First-principles data

The band of the Al-O stretch of O bonded to Al and Hf (mixed with the symmetric N-C stretch of CH3 bonded to N; Hf-O stretch of O bonded to Al and Hf; one mode per cell) at the reacting site after the step Al-O-H* + Hf(NMe2)4 → Al-O-Hf(NMe2)3* + HNMe2 (earlier: AlMe3 monomer binds at O-H and loses Me as CH4, then H2O replaces the grafted group's Me with OH, releasing CH4 (twice)) on α-cristobalite SiO2(101) with 4.9 single silanols per nm² (1.6 nm² cell) was studied in r2SCAN+rVV10 (remark: such values missed their lab check in r2SCAN+rVV10; the product may have lower forms), where its harmonic vibrational frequency equals 953 cm-1.